Relaxed structures from a DFT study of interstitial B at the Si core of the basal 90° Shockley partial in SiC (P63mc)

They can include metastable forms and reference structures, such as a clean host or a free molecule. Learned potentials proposed many of the starting structures, and made any amorphous part.

The defect in the dipole's cell (BC448Si448, net moment 1 μB), relaxed in r2SCAN:
897
Lattice="19.5527 -20.1928 -1.5565 17.7566 20.1928 1.5522 0 0 12.3107" pbc="T T T"
Si 8.976 -2.386 -0.185
C 8.892 -5.503 -0.063
C 17.579 -17.968 -0.005
Si 19.369 -17.343 -0.003
C 19.453 -15.449 -0.006
Si 15.936 -14.798 -0.004
Si 21.242 -14.823 -0.009
C 15.969 -12.907 -0.007
C 21.283 -12.92 -0.012
Si 14.205 -12.277 -0.008
Si 19.511 -12.287 -0.01
Si 24.853 -12.308 -0.02
C 14.205 -10.404 -0.011
C 19.522 -10.395 -0.012
C 24.867 -10.396 -0.015
Si 12.43 -9.791 -0.013
Si 17.744 -9.766 -0.011
Si 23.087 -9.751 -0.013
Si 28.435 -9.765 -0.017
C 12.414 -7.917 -0.019
C 17.724 -7.873 -0.012
C 23.083 -7.838 -0.013
C 28.449 -7.837 -0.01
Si 8.885 -7.351 -0.036
Si 14.173 -7.284 -0.013
Si 19.494 -7.239 -0.012
Si 24.868 -7.19 -0.013
Si 30.247 -7.226 -0.01
C 14.133 -5.407 -0.01
C 19.442 -5.348 -0.012
C 24.846 -5.272 -0.012
C 30.284 -5.322 -0.005
Si 10.647 -4.887 -0.02
Si 5.412 -4.811 -0.02
Si 15.877 -4.749 -0.009
Si 21.208 -4.701 -0.015
Si 32.101 -4.709 -0.003
Si 26.641 -4.598 0.017
C 10.655 -3.056 -0.01
C 5.494 -2.925 -0.018
C 15.775 -2.858 -0.003
C 21.089 -2.806 -0.019
C 32.2 -2.808 0.002
Si 13.989 -2.255 0.001
Si 3.794 -2.237 0.013
Si 19.266 -2.195 -0.011
Si 24.67 -2.09 -0.017
Si 30.421 -2.145 -0.006
C 13.781 -0.368 0.025
C 19.043 -0.311 -0.006
C 30.715 -0.253 0.003
C 36.014 -0.307 0.005
C 26.609 -2.634 0.061
C 4.058 -0.345 0.075
Si 5.934 0.244 0.125
Si 11.988 0.228 0.069
Si 27.311 0.546 0.475
Si 9.405 0.204 1.201
C 8.074 -3.027 1.363
Si 25.11 0.531 1.367
C 8.965 2.095 1.413
C 20.233 -17.98 1.54
C 22.118 -15.465 1.532
C 16.806 -15.433 1.534
Si 18.584 -14.808 1.532
Si 23.918 -14.85 1.523
C 13.324 -12.883 1.532
C 18.623 -12.912 1.529
C 23.953 -12.937 1.521
Si 16.856 -12.282 1.529
Si 22.179 -12.293 1.526
C 11.549 -10.41 1.527
C 16.861 -10.398 1.527
C 22.193 -10.391 1.526
C 27.541 -10.41 1.522
Si 9.773 -9.805 1.523
Si 15.085 -9.777 1.528
Si 20.411 -9.759 1.527
Si 25.763 -9.752 1.523
C 9.767 -7.941 1.51
C 15.065 -7.894 1.525
C 20.396 -7.859 1.527
C 25.767 -7.828 1.526
Si 11.532 -7.325 1.525
Si 16.827 -7.257 1.527
Si 22.174 -7.22 1.526
Si 27.555 -7.185 1.529
C 6.26 -5.454 1.516
C 11.512 -5.464 1.528
C 16.776 -5.372 1.529
C 22.128 -5.323 1.524
C 27.566 -5.261 1.539
Si 8.032 -4.875 1.457
Si 13.244 -4.788 1.528
Si 18.53 -4.725 1.527
Si 23.904 -4.664 1.522
Si 29.397 -4.663 1.534
C 2.895 -2.87 1.544
C 13.169 -2.897 1.539
C 18.413 -2.832 1.528
C 23.794 -2.767 1.513
C 29.474 -2.765 1.542
Si 6.375 -2.357 1.527
Si 11.397 -2.311 1.525
Si 16.61 -2.217 1.537
Si 21.946 -2.17 1.52
Si 33.14 -2.183 1.544
C 21.682 -0.289 1.522
C 33.387 -0.289 1.534
Si 19.883 0.331 1.534
Si 35.176 0.332 1.543
C 14.376 2.177 1.548
C 19.714 2.224 1.537
C 24.911 2.382 1.537
Si 5.181 2.797 1.546
Si 10.749 2.756 1.514
Si 16.147 2.821 1.542
Si 21.456 2.872 1.534
C 5.247 4.698 1.537
C 10.685 4.658 1.53
C 16.063 4.712 1.539
C 21.387 4.756 1.541
Si 7.055 5.308 1.509
Si 12.466 5.314 1.537
Si 17.832 5.357 1.539
Si 23.137 5.414 1.549
C 7.077 7.229 1.526
C 12.443 7.223 1.539
C 17.795 7.251 1.541
C 23.114 7.291 1.546
C 28.423 7.323 1.546
Si 10.654 7.851 1.537
Si 16.011 7.868 1.541
Si 21.337 7.893 1.542
Si 26.648 7.919 1.547
C 10.66 9.767 1.542
C 16.008 9.762 1.543
C 21.328 9.769 1.541
C 26.644 9.779 1.537
Si 14.231 10.397 1.544
Si 19.557 10.398 1.543
Si 24.867 10.387 1.539
C 14.257 12.303 1.548
C 19.574 12.288 1.545
C 24.868 12.254 1.535
Si 16.045 12.926 1.548
Si 21.349 12.901 1.542
C 21.393 14.782 1.544
Si 27.687 -2.073 1.616
C 11.154 -0.422 1.591
C 1.349 -0.317 1.558
C 16.385 -0.332 1.555
Si 3.155 0.303 1.572
Si 14.565 0.284 1.58
Si 29.96 0.381 1.581
C 3.353 2.195 1.555
C 30.082 2.283 1.573
Si 31.856 2.889 1.557
Si 26.652 3.008 1.61
C 31.918 4.776 1.551
C 26.656 4.86 1.579
Si 28.421 5.46 1.554
C 16.104 14.82 1.553
Si 17.898 15.448 1.553
C 18.013 17.344 1.56
Si 16.265 17.99 1.561
C 6.746 -0.522 1.76
C 28.201 -0.237 1.874
C 8.278 -0.526 2.473
Si 8.81 -2.357 2.906
Si 8.885 -7.338 3.045
C 8.881 -5.478 3.02
Si 10.621 -4.831 3.049
Si 24.69 -2.112 3.03
C 24.412 -0.229 2.973
Si 22.551 0.365 3.032
Si 7.939 2.719 2.972
C 7.952 4.641 3.026
C 17.578 -17.966 3.076
Si 19.368 -17.341 3.077
C 19.452 -15.448 3.072
Si 15.95 -14.782 3.073
Si 21.24 -14.821 3.069
C 15.977 -12.897 3.071
C 21.282 -12.919 3.066
Si 14.208 -12.278 3.072
Si 19.511 -12.287 3.068
Si 24.855 -12.31 3.058
C 14.207 -10.405 3.068
C 19.521 -10.395 3.067
C 24.868 -10.397 3.062
Si 12.433 -9.795 3.065
Si 17.743 -9.767 3.068
Si 23.086 -9.753 3.065
Si 28.435 -9.761 3.062
C 12.42 -7.927 3.059
C 17.723 -7.874 3.067
C 23.081 -7.842 3.065
C 28.447 -7.831 3.07
Si 14.175 -7.285 3.063
Si 19.493 -7.24 3.066
Si 24.863 -7.195 3.064
Si 30.242 -7.211 3.076
C 14.136 -5.408 3.063
C 19.44 -5.35 3.066
C 24.839 -5.283 3.062
C 30.273 -5.293 3.087
Si 5.413 -4.816 3.066
Si 15.877 -4.747 3.068
Si 21.206 -4.705 3.063
Si 32.099 -4.703 3.079
Si 26.63 -4.617 3.068
C 5.5 -2.939 3.074
C 10.577 -2.937 3.055
C 15.771 -2.855 3.074
C 21.086 -2.812 3.06
C 32.197 -2.807 3.09
C 26.579 -2.687 3.069
Si 3.789 -2.247 3.084
Si 13.98 -2.249 3.083
Si 19.265 -2.198 3.067
Si 30.427 -2.111 3.086
C 13.694 -0.367 3.137
C 3.974 -0.349 3.115
C 19.04 -0.314 3.066
C 36.016 -0.304 3.091
C 30.844 -0.247 3.071
Si 5.766 0.241 3.149
Si 0.512 0.321 3.103
Si 17.24 0.311 3.081
Si 32.584 0.358 3.081
C 6.067 2.132 3.069
C 11.658 2.119 3.085
C 17.063 2.204 3.078
C 22.346 2.252 3.071
C 32.714 2.254 3.091
Si 2.487 2.832 3.097
Si 13.448 2.781 3.087
Si 18.816 2.845 3.073
Si 24.063 2.931 3.087
Si 34.488 2.87 3.087
Si 29.278 3 3.105
C 13.373 4.679 3.078
C 18.734 4.732 3.076
C 24.023 4.805 3.093
C 29.297 4.853 3.089
Si 9.756 5.278 3.064
Si 15.153 5.334 3.079
Si 20.492 5.378 3.077
Si 31.069 5.435 3.089
Si 25.772 5.458 3.105
C 9.757 7.206 3.074
C 15.12 7.237 3.08
C 20.459 7.266 3.079
C 25.764 7.321 3.09
Si 7.977 7.862 3.069
Si 13.332 7.856 3.08
Si 18.68 7.88 3.079
Si 23.989 7.912 3.083
Si 29.309 7.92 3.085
C 13.335 9.761 3.083
C 18.672 9.766 3.081
C 23.982 9.777 3.079
Si 11.557 10.411 3.083
Si 16.899 10.398 3.082
Si 22.21 10.395 3.08
C 11.578 12.329 3.091
C 16.923 12.295 3.086
C 22.218 12.274 3.08
Si 13.374 12.942 3.089
Si 18.703 12.918 3.085
Si 23.992 12.871 3.073
C 13.426 14.84 3.094
C 18.759 14.807 3.089
Si 20.544 15.428 3.086
Si 15.234 15.461 3.094
C 15.347 17.358 3.1
Si 18.918 17.979 3.1
Si 11.817 0.219 3.185
C 27.526 2.384 3.158
Si 27.894 0.579 3.512
Si 8.339 0.214 4.294
C 8.06 -3.006 4.496
Si 29.992 0.543 4.523
C 8.793 2.081 4.503
C 20.228 -17.978 4.616
Si 22.035 -17.358 4.616
C 22.117 -15.463 4.607
C 16.803 -15.436 4.613
Si 18.582 -14.81 4.612
Si 23.917 -14.848 4.599
C 13.32 -12.891 4.61
C 18.622 -12.913 4.608
C 23.953 -12.937 4.597
Si 16.856 -12.282 4.61
Si 22.178 -12.294 4.603
C 11.55 -10.41 4.604
C 16.86 -10.398 4.608
C 22.192 -10.393 4.604
C 27.54 -10.41 4.598
Si 9.774 -9.806 4.598
Si 15.085 -9.776 4.607
Si 20.411 -9.76 4.606
Si 25.762 -9.752 4.601
C 9.767 -7.943 4.584
C 15.064 -7.892 4.604
C 20.396 -7.858 4.605
C 25.765 -7.828 4.604
Si 11.531 -7.323 4.589
Si 16.826 -7.257 4.606
Si 22.174 -7.22 4.604
Si 27.55 -7.18 4.609
C 6.26 -5.46 4.598
C 11.51 -5.459 4.582
C 16.775 -5.372 4.607
C 22.131 -5.322 4.603
C 27.543 -5.245 4.619
Si 8.024 -4.867 4.556
Si 13.251 -4.799 4.602
Si 18.53 -4.726 4.605
Si 23.91 -4.664 4.6
Si 29.348 -4.607 4.611
C 2.897 -2.865 4.625
C 13.183 -2.919 4.611
C 18.413 -2.834 4.605
C 23.814 -2.758 4.588
C 29.347 -2.628 4.615
Si 11.416 -2.365 4.625
Si 6.379 -2.298 4.61
Si 16.611 -2.218 4.612
Si 21.952 -2.169 4.593
Si 33.143 -2.179 4.62
C 16.397 -0.332 4.617
C 21.692 -0.288 4.566
C 33.384 -0.287 4.63
Si 14.589 0.286 4.636
Si 19.885 0.33 4.593
Si 35.173 0.335 4.632
Si 25.099 0.396 4.577
C 3.366 2.19 4.64
C 14.391 2.179 4.62
C 19.711 2.223 4.609
C 24.947 2.295 4.621
C 30.147 2.397 4.637
Si 10.68 2.683 4.598
Si 5.2 2.783 4.63
Si 16.154 2.824 4.616
Si 21.452 2.87 4.607
Si 31.897 2.938 4.631
C 10.652 4.618 4.609
C 5.254 4.688 4.617
C 16.066 4.714 4.616
C 21.385 4.756 4.614
C 26.652 4.849 4.646
C 31.941 4.809 4.627
Si 7.061 5.294 4.588
Si 12.449 5.294 4.614
Si 17.834 5.358 4.615
Si 23.131 5.423 4.618
Si 28.42 5.452 4.634
C 7.079 7.222 4.604
C 12.434 7.213 4.617
C 17.796 7.252 4.618
C 23.11 7.297 4.62
C 28.422 7.319 4.626
Si 10.651 7.851 4.614
Si 16.012 7.869 4.618
Si 21.335 7.895 4.618
Si 26.648 7.923 4.625
C 10.658 9.768 4.619
C 16.009 9.763 4.621
C 21.326 9.771 4.619
C 26.644 9.781 4.615
Si 14.232 10.399 4.621
Si 19.557 10.398 4.62
Si 24.868 10.39 4.616
C 14.258 12.305 4.626
C 19.574 12.288 4.623
C 24.869 12.259 4.612
Si 16.046 12.927 4.626
Si 21.348 12.9 4.621
C 16.105 14.82 4.631
C 21.392 14.781 4.623
Si 17.9 15.449 4.63
C 18.015 17.347 4.639
Si 16.267 17.992 4.639
Si 27.381 -2.066 4.664
C 6.595 -0.402 4.69
C 1.363 -0.317 4.652
Si 3.182 0.299 4.674
Si 26.655 2.992 4.664
C 11.023 -0.535 4.834
C 26.86 -0.235 4.792
C 9.483 -0.555 5.513
Si 8.976 -2.386 5.97
Si 21.24 -14.824 6.148
C 15.968 -12.908 6.147
C 21.282 -12.92 6.144
Si 14.204 -12.279 6.148
Si 19.511 -12.288 6.147
Si 24.853 -12.309 6.136
C 14.204 -10.405 6.145
C 19.522 -10.396 6.145
C 24.867 -10.397 6.14
Si 12.43 -9.791 6.143
Si 17.743 -9.767 6.146
Si 23.086 -9.754 6.142
Si 28.435 -9.764 6.137
C 12.414 -7.917 6.137
C 17.723 -7.873 6.145
C 23.08 -7.842 6.143
C 28.448 -7.836 6.142
Si 8.885 -7.352 6.12
Si 14.173 -7.284 6.143
Si 19.493 -7.24 6.144
Si 24.862 -7.196 6.143
Si 30.242 -7.213 6.137
C 8.892 -5.503 6.092
C 14.133 -5.407 6.145
C 19.441 -5.349 6.144
C 24.835 -5.284 6.146
C 30.271 -5.295 6.134
Si 10.647 -4.887 6.136
Si 5.412 -4.811 6.135
Si 15.877 -4.749 6.146
Si 21.206 -4.703 6.141
Si 32.093 -4.697 6.146
C 10.655 -3.056 6.145
C 5.494 -2.925 6.138
C 21.088 -2.808 6.135
C 32.178 -2.793 6.146
Si 19.265 -2.196 6.142
Si 30.395 -2.113 6.137
C 19.039 -0.312 6.137
C 24.231 -0.248 6.095
C 30.687 -0.223 6.111
Si 22.476 0.357 6.12
Si 32.516 0.365 6.144
C 11.685 2.12 6.14
C 22.332 2.253 6.142
Si 7.951 2.723 6.091
Si 24.047 2.945 6.141
C 7.955 4.644 6.126
C 24.017 4.814 6.15
Si 9.757 5.281 6.144
Si 7.977 7.862 6.145
C 17.572 -17.969 6.156
Si 19.365 -17.344 6.156
C 19.451 -15.45 6.151
Si 15.935 -14.799 6.15
Si 26.625 -4.624 6.178
C 15.775 -2.858 6.152
C 26.568 -2.692 6.233
Si 13.989 -2.255 6.156
Si 3.795 -2.237 6.17
Si 24.644 -2.109 6.16
C 13.781 -0.367 6.179
C 4.058 -0.344 6.232
C 36.01 -0.305 6.171
Si 11.988 0.228 6.224
Si 0.5 0.322 6.18
Si 17.23 0.311 6.157
C 6.098 2.141 6.186
C 17.058 2.204 6.156
C 32.703 2.253 6.168
C 27.497 2.369 6.212
Si 13.46 2.793 6.15
Si 18.813 2.844 6.15
Si 34.483 2.866 6.169
Si 29.262 2.951 6.179
C 13.378 4.686 6.153
C 18.733 4.731 6.153
C 29.287 4.822 6.174
Si 15.156 5.337 6.154
Si 20.491 5.378 6.153
Si 31.06 5.424 6.166
Si 25.768 5.464 6.17
C 9.757 7.208 6.151
C 15.122 7.238 6.156
C 20.459 7.266 6.156
C 25.763 7.325 6.164
Si 13.333 7.856 6.155
Si 18.68 7.88 6.157
Si 23.987 7.913 6.158
Si 29.309 7.921 6.163
C 13.335 9.76 6.158
C 18.672 9.766 6.159
C 23.982 9.778 6.155
Si 11.557 10.409 6.158
Si 16.899 10.398 6.16
Si 22.21 10.395 6.157
C 11.58 12.326 6.162
C 16.923 12.295 6.164
C 22.218 12.274 6.158
Si 13.375 12.942 6.165
Si 18.703 12.919 6.163
Si 23.993 12.868 6.153
C 13.428 14.841 6.17
C 18.76 14.809 6.167
Si 20.544 15.431 6.166
Si 15.235 15.461 6.17
C 15.348 17.359 6.177
Si 18.92 17.98 6.181
Si 5.934 0.244 6.281
Si 27.152 0.55 6.468
Si 9.405 0.204 7.357
C 8.075 -3.027 7.518
Si 8.032 -4.876 7.613
Si 25.041 0.552 7.578
C 8.965 2.095 7.568
C 20.229 -17.981 7.696
Si 22.038 -17.362 7.696
C 22.117 -15.466 7.688
C 16.797 -15.44 7.69
Si 23.918 -14.85 7.679
Si 18.578 -14.812 7.689
C 13.322 -12.891 7.688
C 18.62 -12.915 7.685
C 23.953 -12.938 7.677
Si 16.853 -12.287 7.686
Si 22.178 -12.294 7.682
C 11.549 -10.412 7.683
C 16.86 -10.402 7.684
C 22.193 -10.393 7.682
C 27.541 -10.411 7.676
Si 9.773 -9.806 7.679
Si 15.085 -9.779 7.684
Si 20.41 -9.76 7.684
Si 25.762 -9.754 7.679
C 9.767 -7.942 7.666
C 15.065 -7.895 7.681
C 20.396 -7.86 7.683
C 25.767 -7.831 7.681
Si 11.532 -7.325 7.681
Si 16.827 -7.257 7.683
Si 22.172 -7.221 7.682
Si 27.556 -7.193 7.686
C 6.26 -5.454 7.672
C 11.512 -5.464 7.684
C 16.776 -5.371 7.685
C 22.126 -5.325 7.682
C 27.568 -5.276 7.693
Si 13.244 -4.788 7.683
Si 18.53 -4.725 7.683
Si 23.902 -4.667 7.684
Si 29.397 -4.671 7.689
C 2.894 -2.87 7.7
C 13.169 -2.897 7.694
C 18.414 -2.831 7.683
C 23.785 -2.772 7.686
C 29.47 -2.771 7.693
Si 6.376 -2.357 7.683
Si 11.398 -2.311 7.68
Si 16.61 -2.216 7.692
Si 21.938 -2.168 7.679
Si 33.127 -2.182 7.692
Si 27.673 -2.115 7.732
C 11.154 -0.422 7.746
C 1.348 -0.317 7.715
C 16.386 -0.331 7.708
C 21.649 -0.289 7.657
C 28.199 -0.253 7.748
C 33.34 -0.286 7.695
Si 3.154 0.303 7.728
Si 14.566 0.284 7.735
Si 19.867 0.331 7.678
Si 35.152 0.333 7.703
Si 29.948 0.391 7.691
C 3.352 2.195 7.711
C 14.376 2.177 7.702
C 19.708 2.224 7.687
C 30.079 2.281 7.715
C 24.89 2.409 7.696
Si 5.181 2.797 7.702
Si 10.749 2.756 7.67
Si 16.147 2.821 7.696
Si 21.448 2.874 7.683
Si 31.854 2.889 7.707
Si 26.631 3.039 7.718
C 5.247 4.698 7.692
C 10.685 4.658 7.685
C 16.063 4.712 7.694
C 21.385 4.758 7.691
C 31.916 4.774 7.705
C 26.65 4.877 7.715
Si 7.054 5.308 7.664
Si 12.467 5.313 7.693
Si 17.832 5.357 7.693
Si 23.134 5.419 7.695
Si 28.422 5.46 7.708
C 7.076 7.229 7.681
C 12.442 7.223 7.694
C 17.796 7.251 7.695
C 23.113 7.294 7.697
C 28.424 7.323 7.702
Si 10.654 7.85 7.691
Si 16.011 7.868 7.696
Si 21.336 7.894 7.696
Si 26.648 7.919 7.703
C 10.659 9.766 7.695
C 16.008 9.762 7.699
C 21.327 9.77 7.696
C 26.644 9.779 7.693
Si 14.231 10.397 7.698
Si 19.557 10.398 7.698
Si 24.867 10.387 7.694
C 14.258 12.303 7.702
C 19.574 12.288 7.701
C 24.868 12.254 7.69
Si 16.045 12.926 7.703
Si 21.349 12.901 7.698
C 16.104 14.82 7.708
C 21.393 14.782 7.7
Si 17.898 15.449 7.708
C 18.012 17.346 7.716
Si 16.264 17.992 7.716
C 6.747 -0.522 7.916
C 8.278 -0.527 8.628
Si 8.811 -2.357 9.061
C 24.27 -0.22 9.125
Si 7.94 2.719 9.127
C 17.568 -17.97 9.231
Si 19.362 -17.344 9.232
C 19.448 -15.45 9.227
Si 15.935 -14.798 9.23
Si 21.238 -14.823 9.225
C 15.969 -12.909 9.226
C 21.281 -12.92 9.221
Si 14.205 -12.282 9.227
Si 19.509 -12.288 9.224
Si 24.855 -12.311 9.213
C 14.206 -10.408 9.223
C 19.521 -10.396 9.223
C 24.869 -10.398 9.218
Si 12.432 -9.796 9.221
Si 17.743 -9.768 9.223
Si 23.087 -9.753 9.22
Si 28.435 -9.765 9.218
C 12.42 -7.928 9.215
C 17.723 -7.874 9.222
C 23.083 -7.84 9.22
C 28.448 -7.838 9.225
Si 8.885 -7.339 9.201
Si 14.176 -7.285 9.218
Si 19.493 -7.239 9.222
Si 24.867 -7.194 9.22
Si 30.247 -7.228 9.224
C 8.881 -5.479 9.175
C 14.136 -5.408 9.218
C 19.44 -5.349 9.222
C 24.846 -5.28 9.219
C 30.284 -5.326 9.227
Si 5.413 -4.817 9.221
Si 10.621 -4.832 9.204
Si 15.877 -4.747 9.223
Si 21.205 -4.702 9.22
Si 32.101 -4.711 9.23
Si 26.644 -4.621 9.223
C 5.5 -2.939 9.23
C 10.577 -2.937 9.21
C 15.771 -2.853 9.229
C 21.083 -2.809 9.219
C 32.201 -2.812 9.236
C 26.621 -2.681 9.228
Si 3.789 -2.247 9.239
Si 13.98 -2.248 9.238
Si 19.263 -2.195 9.223
Si 30.428 -2.151 9.242
Si 24.688 -2.087 9.201
C 19.034 -0.312 9.221
C 30.728 -0.257 9.248
C 36.004 -0.306 9.244
Si 17.238 0.312 9.236
Si 32.518 0.35 9.248
Si 22.481 0.365 9.177
Si 27.53 0.611 9.203
C 6.067 2.132 9.225
C 11.659 2.119 9.24
C 17.061 2.205 9.233
C 32.688 2.242 9.249
C 22.324 2.258 9.222
Si 13.449 2.781 9.242
Si 18.814 2.846 9.228
Si 34.471 2.862 9.246
Si 24.034 2.96 9.236
Si 29.269 2.977 9.25
C 7.952 4.641 9.181
C 13.374 4.679 9.234
C 18.734 4.733 9.231
C 24.013 4.823 9.244
C 29.293 4.834 9.245
Si 9.757 5.277 9.219
Si 15.153 5.334 9.235
Si 20.492 5.379 9.232
Si 31.062 5.425 9.245
C 9.757 7.205 9.229
C 15.121 7.236 9.235
C 20.459 7.267 9.234
C 25.765 7.317 9.246
Si 7.977 7.862 9.224
Si 13.333 7.856 9.235
Si 18.68 7.88 9.234
Si 23.989 7.91 9.238
Si 29.308 7.917 9.241
C 13.335 9.761 9.237
C 18.672 9.766 9.236
C 23.983 9.775 9.234
Si 11.557 10.41 9.233
Si 16.899 10.398 9.238
Si 22.21 10.394 9.235
C 11.577 12.328 9.234
C 16.923 12.295 9.241
C 22.219 12.273 9.236
Si 13.373 12.943 9.239
Si 18.703 12.918 9.241
Si 23.992 12.871 9.229
C 13.423 14.842 9.241
C 18.759 14.808 9.245
Si 20.544 15.428 9.242
Si 15.231 15.463 9.245
C 15.338 17.363 9.25
C 13.696 -0.367 9.292
C 3.975 -0.349 9.27
Si 5.767 0.241 9.304
Si 11.818 0.219 9.341
Si 0.506 0.32 9.257
C 27.503 2.425 9.25
Si 25.771 5.453 9.26
Si 18.917 17.979 9.255
Si 8.34 0.214 10.449
C 26.611 -0.155 10.481
C 9.768 -7.944 10.739
Si 11.531 -7.323 10.744
C 11.51 -5.459 10.737
Si 8.024 -4.867 10.711
C 8.06 -3.006 10.651
C 23.819 -2.753 10.746
C 21.667 -0.284 10.733
Si 24.962 0.464 10.701
C 8.794 2.081 10.658
Si 7.062 5.294 10.743
C 20.229 -17.979 10.768
Si 22.036 -17.359 10.77
C 22.117 -15.463 10.761
C 16.798 -15.44 10.768
Si 18.579 -14.812 10.766
Si 23.917 -14.848 10.753
C 13.32 -12.894 10.766
C 18.62 -12.915 10.763
C 23.953 -12.937 10.752
Si 16.853 -12.286 10.764
Si 22.178 -12.293 10.758
C 11.55 -10.412 10.759
C 16.86 -10.401 10.762
C 22.193 -10.391 10.759
C 27.54 -10.412 10.754
Si 9.774 -9.807 10.754
Si 15.085 -9.777 10.761
Si 20.411 -9.759 10.76
Si 25.763 -9.753 10.757
C 15.065 -7.892 10.759
C 20.398 -7.857 10.76
C 25.767 -7.829 10.76
Si 16.827 -7.256 10.761
Si 22.176 -7.217 10.759
Si 27.552 -7.183 10.765
C 6.26 -5.461 10.753
C 16.775 -5.371 10.762
C 22.135 -5.318 10.758
C 27.558 -5.25 10.775
Si 13.251 -4.799 10.757
Si 18.53 -4.724 10.761
Si 23.916 -4.657 10.755
Si 29.39 -4.667 10.766
C 2.896 -2.865 10.779
C 13.183 -2.919 10.766
C 18.412 -2.832 10.763
C 29.45 -2.765 10.769
Si 11.416 -2.365 10.78
Si 6.379 -2.298 10.765
Si 16.611 -2.217 10.768
Si 21.951 -2.163 10.751
Si 33.14 -2.187 10.776
Si 27.563 -2.122 10.813
C 6.595 -0.402 10.845
C 1.363 -0.318 10.803
C 16.399 -0.331 10.775
C 33.359 -0.293 10.781
Si 3.182 0.298 10.827
Si 14.591 0.286 10.793
Si 19.872 0.331 10.755
Si 35.158 0.331 10.783
Si 29.893 0.445 10.782
C 3.367 2.189 10.794
C 14.392 2.179 10.776
C 19.706 2.224 10.767
C 24.903 2.339 10.768
C 30.078 2.318 10.794
Si 10.68 2.683 10.753
Si 5.201 2.783 10.785
Si 16.154 2.824 10.773
Si 21.445 2.873 10.765
Si 31.852 2.898 10.789
Si 26.643 2.957 10.83
C 10.652 4.618 10.764
C 5.254 4.688 10.772
C 16.067 4.713 10.772
C 21.384 4.758 10.772
C 26.654 4.825 10.799
C 31.919 4.78 10.784
Si 12.45 5.293 10.77
Si 17.835 5.358 10.771
Si 23.13 5.427 10.779
Si 28.419 5.44 10.791
C 7.079 7.221 10.759
C 12.435 7.212 10.772
C 17.797 7.252 10.773
C 23.109 7.299 10.778
C 28.422 7.31 10.781
Si 10.652 7.851 10.769
Si 16.012 7.869 10.773
Si 21.335 7.896 10.775
Si 26.649 7.917 10.782
C 10.66 9.767 10.772
C 16.008 9.763 10.776
C 21.326 9.771 10.774
C 26.644 9.776 10.771
Si 14.232 10.399 10.776
Si 19.556 10.398 10.776
Si 24.869 10.387 10.772
C 14.256 12.305 10.778
C 19.573 12.288 10.778
C 24.869 12.257 10.767
Si 16.045 12.927 10.78
Si 21.348 12.9 10.776
C 16.103 14.822 10.783
C 21.392 14.78 10.778
Si 17.898 15.45 10.784
C 18.011 17.348 10.792
Si 16.261 17.991 10.792
C 11.024 -0.535 10.99
B 28.019 -0.167 11.087
C 9.483 -0.555 11.668
C 24.222 -0.238 12.245
Si 7.951 2.723 12.246
Si 0.502 0.321 12.33
Si 17.232 0.311 12.318
Si 22.47 0.362 12.281
Si 32.522 0.35 12.319
C 6.098 2.141 12.341
C 11.685 2.12 12.296
C 17.059 2.204 12.314
C 32.69 2.243 12.324
C 22.329 2.257 12.302
Si 13.461 2.793 12.306
Si 18.815 2.844 12.31
Si 29.249 2.944 12.349
Si 34.474 2.862 12.323
Si 24.044 2.954 12.308
C 7.956 4.645 12.281
C 13.378 4.686 12.309
C 18.734 4.731 12.311
C 24.017 4.818 12.315
C 29.288 4.817 12.332
Si 9.757 5.281 12.299
Si 15.156 5.337 12.309
Si 20.493 5.378 12.312
Si 25.776 5.445 12.334
Si 31.057 5.419 12.324
C 9.758 7.208 12.306
C 15.123 7.238 12.311
C 20.459 7.266 12.313
C 25.767 7.312 12.321
Si 7.977 7.862 12.301
Si 13.334 7.855 12.31
Si 18.68 7.88 12.313
Si 23.991 7.908 12.317
Si 29.308 7.917 12.317
C 13.336 9.759 12.313
C 18.672 9.766 12.314
C 23.984 9.774 12.312
Si 11.559 10.406 12.314
Si 16.899 10.398 12.315
Si 22.211 10.393 12.313
C 11.581 12.319 12.318
C 16.922 12.296 12.319
C 22.219 12.272 12.313
Si 13.375 12.939 12.32
Si 18.702 12.919 12.318
Si 23.993 12.868 12.308
C 13.429 14.837 12.324
C 18.759 14.809 12.322
Si 20.544 15.431 12.32
Si 15.234 15.46 12.325
C 15.347 17.358 12.331
Si 18.919 17.979 12.335
C 27.491 2.383 12.401
